Computed values

Crystal, Symmetry, Case, Theory, Remark, Result
tetragonal Co₂ZrSi₂, No. 139, -, PBE, -, average volume per atom 13.6 Å^3/atom
Ga3Al3N3As2P, P31m, -2.4% biaxial strain in the (0001) plane, WC, -, N(E) within ~0.4 eV of E_F 0.140 states/eV per atom
cubic HfTa₃C₄, No. 221, -, PBE, -, heat of formation -0.75 eV atom⁻¹
SnSi2Ge3, I-4m2, +0.75% biaxial strain in the (001) plane, GFN1-xTB (tight binding), -, strain energy 0.829 meV/atom; half-trace of the in-plane stress tensor (compression negative) 0.713 GPa
rhombohedral NaBa₃BiO₆, No. 167, "uniaxially strained by +2% along [11̄00], zero transverse strain", LDA, -, strain energy 2.696 meV/atom; σ_uniaxial (tensile > 0) 2.813 GPa
orthorhombic In₃AlAs₂P₂, No. 38, -, PET-OMat-S+D3(BJ) (machine-learned potential), -, heat of formation -0.24 eV atom⁻¹
monoclinic TaNbCN, No. 8, -, LDA, -, N(E) within ~0.4 eV of E_F 0.383 states/eV per atom
CSi3O8, P3, -, SevenNet-l3i5 (machine-learned potential), -, average volume per atom 13.6 Å^3/atom
monoclinic Mg₂CdZnS₄, No. 6, -, PBEsol, -, shortest center-to-vertex distance in the Zn coordination polyhedron 2.335 Å; longest Zn–neighbour distance in the first coordination sphere 2.373 Å
tetragonal RuRhAl, No. 107, constrained to the RuCuAl lattice, PBE, -, average nearest-neighbor distance 2.533 Å; Rh-site bond length averaged over the 14 nearest neighbours 2.768 Å
trigonal InAl₂As₂Bi, No. 156, -, PET-OMAD-S (machine-learned potential), without LO-TO splitting, highest phonon wavenumber at q = 0 (without LO–TO splitting) 336 cm⁻¹
rhombohedral CoNi, No. 166, -, PET-OMat-S (machine-learned potential), -, heat of formation 0.01 eV atom⁻¹
trigonal SbBP₂, No. 164, -, LDA, doubtful: it includes the strain energy of another functional's geometry, heat of formation 0.04 eV atom⁻¹
rhombohedral Fe₃PbSn, No. 166, -, PBE, -, total magnetic moment per atom 1.28 Bohr magnetons per atom
tetragonal RuCoAl₂, No. 123, -2.4% biaxial strain parallel to (001), PBEsol, -, average volume per atom 12.0 Å^3/atom
γ-Ba₄Ta₂O₉, No. 176, +1.2% biaxial strain parallel to (0001), HSEsol, -, calculated minimum vertical band gap 5.635 eV
tetragonal Ag₃Au₅, No. 139, +2% biaxial strain parallel to (110), PBEsol, -, lattice strain Δd/d_0 of the (110) planes -3.166 %
Cd3ZnSe4, Pm, -, PBEsol+D3(BJ), -, harmonic mean of the directional hole effective masses 0.178 m0
rhombohedral GaSb₃Se₄Te₂, No. 160, -, LDA, doubtful, N(E) within ~0.2 eV of E_F 0.083 states/eV per atom
trigonal ZrPI, No. 156, -, PET-MAD-S 1.6+D3(BJ) (machine-learned potential), -, K_0 32 GPa
tetragonal Pt₆GeSb, No. 107, -, LDA, doubtful: it includes the strain energy of another functional's geometry, heat of formation -0.13 eV atom⁻¹
rhombohedral Zr₂Ti₃N₅, No. 166, +1% biaxial strain parallel to (0001), AM05, -, average volume per atom 10.5 Å^3/atom
Mo2CrN3, Cmc21, -, PET-OMat-S (machine-learned potential), -, average volume per atom 9.5 Å^3/atom
ZnSiS3, Cc, +3% uniaxial strain along [001], PBE0@PBE, -, calculated band-gap energy 4.26 eV
orthorhombic GeSi₁₁, No. 25, "uniaxially strained by +3% along [010], zero transverse strain", HSE06, -, calculated minimum vertical band gap 0.970 eV
rhombohedral CdZnTe₂, No. 160, "under biaxial strain of +2% in the (0001) plane, other dimensions fixed", bond-order (force field), -, strain energy 8.116 meV/atom; half-trace of the in-plane stress tensor (compression negative) 1.998 GPa
trigonal SnZn₂O₃, No. 156, -, HSE06, -, calculated band-gap energy 0.00 eV
tetragonal HfNbNi₂, No. 123, -, SevenNet-l3i5 (machine-learned potential), -, K_0 172 GPa
Ge3SiO8, C2, -, HSE06@PBE, -, calculated band-gap energy 5.49 eV
monoclinic YLaSi₂O₇, No. 5, -, PBE, -, calculated minimum vertical band gap 4.898 eV
monoclinic SnSi₄Ge₅, No. 8, +1.2% biaxial strain parallel to (010), HSE06@PBE, -, calculated minimum vertical band gap 1.003 eV
rhombohedral Pb₂GeSn, No. 160, -, SCAN, -, N(E) within ~0.2 eV of E_F 0.254 states/eV per atom